First-principles data

Compound, Symmetry, System, Functional, Density of states within about 0.2 eV of the Fermi energy [states/eV per atom]
(100)-oriented Ti5Te surface, Cmmm, 8.1 Å thick, LDA, 1.631
(110)-oriented ordered Ta0.375Nb0.625 surface, P4/mmm, 9.3 Å thick, PBEsol, 1.291